Within band alignment (HSE06, as a correction to r2SCAN), the pyrochlore Hf<sub>2</sub>La<sub>2</sub>O<sub>7</sub> (110) surface is found to have a CBO with respect to cubic SiC (HSE06) of 3.62 eV, a hole barrier height Φ<sub>h</sub> from cubic-phase SiC (HSE06) of 0.10 eV and a minimum band offset relative to cubic SiC at the most stable surface (HSE06) of 0.10 eV.
the Al<sub>2</sub>CaO<sub>4</sub> (10-1) surface (P2<sub>1</sub>) (against: SiC) was studied in band alignment (HSE06, as a correction to r2SCAN), where its CBO with respect to cubic SiC (HSE06) equals 1.84 eV, its hole barrier height Φ<sub>h</sub> from cubic-phase SiC (HSE06) equals 1.95 eV and its minimum band offset relative to cubic SiC at the most stable surface (HSE06) equals 1.84 eV.
the orthorhombic LaO<sub>3</sub>Sc (100) surface was studied in band alignment (HSE06, as a correction to r2SCAN), where its CBO with respect to cubic SiC (HSE06) equals 3.33 eV, its hole barrier height Φ<sub>h</sub> from cubic-phase SiC (HSE06) equals 0.32 eV and its minimum band offset relative to cubic SiC at the most stable surface (HSE06) equals 0.32 eV.
Within band alignment (HSE06, as a correction to r2SCAN), the BiO<sub>4</sub>Sm (021) surface (C2/c) (remark: 4f levels left out) is found to have a CBO with respect to cubic SiC (HSE06) of -0.74 eV, a hole barrier height Φ<sub>h</sub> from cubic-phase SiC (HSE06) of 0.75 eV and a minimum band offset relative to cubic SiC at the most stable surface (HSE06) of -0.74 eV.